Calculated properties

Q: What does PET-OMat-S (machine-learned potential) give for chalcopyrite CuGaSe2 ((100) biaxial strain, ε∥ = +1%, ε⊥ = 0)?
A: The lowest Γ-point phonon frequency excluding acoustic modes (imaginary reported as negative) is 60.44 cm^-1.

Q: What does HSE06 give for Hf2VAu in P4/mmm?
A: The lowest Γ-point phonon frequency excluding acoustic modes (imaginary reported as negative) is 93.38 cm^-1.

Q: What does HSEsol give for Rh2In2Sn in P-3m1 ((0001) biaxial strain, ε∥ = +3%, ε⊥ = 0)?
A: The lowest Γ-point phonon frequency excluding acoustic modes (imaginary reported as negative) is 96.66 cm^-1.

Task: estimate the BEEF-vdW result for NaAcSeTe in R3m.
Answer: lowest Γ-point phonon frequency excluding acoustic modes (imaginary reported as negative) 41.24 cm^-1

Task: estimate the LDA result for beta-As2Te3 in R-3m (uniaxial strain ∥ [0001]: -4.5%, transverse dimensions constant).
Answer: lowest Γ-point phonon frequency excluding acoustic modes (imaginary reported as negative) 52.52 cm^-1

Task: estimate the PBEsol result for BaV2P2 in I4/mmm.
Answer: lowest Γ-point phonon frequency excluding acoustic modes (imaginary reported as negative) 106.8 cm^-1, ρab (phonon-limited, 300 K) 24.21 uOhm cm, phonon resistivity ρph parallel to c at room temperature 82.09 uOhm cm, λ 0.390 and electron MFP at room temperature 5.550 nm

Task: estimate the r²SCAN result for Zr2CuAs4 in P-4m2.
Answer: lowest Γ-point phonon frequency excluding acoustic modes (imaginary reported as negative) 81.06 cm^-1

Task: estimate the PET-OMAD-S (machine-learned potential) result for ScZrSnN in P-3m1.
Answer: lowest Γ-point phonon frequency excluding acoustic modes (imaginary reported as negative) 59.43 cm^-1

Q: What does LDA give for AlGeTe3 in P-31m?
A: The lowest Γ-point phonon frequency excluding acoustic modes (imaginary reported as negative) is 58.01 cm^-1.

Task: estimate the HISS result for γ′-Ni3Al in Pm-3m (+1.2% biaxial strain in the (110) plane).
Answer: lowest Γ-point phonon frequency excluding acoustic modes (imaginary reported as negative) 213.5 cm^-1

Q: What does PBEsol give for TaPd2 in Immm (-1.5% uniaxial strain along [001])?
A: The lowest Γ-point phonon frequency excluding acoustic modes (imaginary reported as negative) is 119.4 cm^-1.

Q: What does HSE06 give for InCuS2 in P3m1 (in the YCuS2 lattice)?
A: The lowest Γ-point phonon frequency excluding acoustic modes (imaginary reported as negative) is -28.41 cm^-1.

Task: estimate the rVV10 result for Au2Ga2Se3S in Pm.
Answer: lowest Γ-point phonon frequency excluding acoustic modes (imaginary reported as negative) 40.43 cm^-1

Task: estimate the PET-OMAD-S (machine-learned potential) result for SnZr3CGe3 in P3m1.
Answer: lowest Γ-point phonon frequency excluding acoustic modes (imaginary reported as negative) -78.98 cm^-1

Q: What does PET-OMAD-S (machine-learned potential) give for BaCu2InS4 in I-42m?
A: The lowest Γ-point phonon frequency excluding acoustic modes (imaginary reported as negative) is 52.70 cm^-1.

Task: estimate the PET-OMat-S (machine-learned potential) result for Nb2Pd in I4/mcm.
Answer: lowest Γ-point phonon frequency excluding acoustic modes (imaginary reported as negative) 82.02 cm^-1